Calculated properties

rock-salt SnP [Fm-3m]
functional: LDA
remark: doubtful
electronic DOS in a window of about ±0.4 eV centered on the Fermi energy: 0.327 states/eV per atom

Mg3Y6Al2In [Immm], +1.5% shear strain between [010] and [001]
functional: r2SCAN
electronic DOS in a window of about ±0.4 eV centered on the Fermi energy: 0.575 states/eV per atom
strain energy per atom: 1.110 meV atom⁻¹
shear stress: 0.928 GPa

WNb [P2_1/m]
functional: r²SCAN+SOC
electronic DOS in a window of about ±0.4 eV centered on the Fermi energy: 0.707 states/eV per atom

Mn2CoPt9 [P-3m1]
functional: LDA
remark: not the ground state
electronic DOS in a window of about ±0.4 eV centered on the Fermi energy: 1.100 states/eV per atom
spin polarization near EF: -7.28 %
largest on-site spin moment: 3.521 μ_B